Simulation summary

PbCu2RhSc4 (space group No. 166) by vdW-DF3-opt2 => density of states within about 0.2 eV of the Fermi level 0.767 states/eV per atom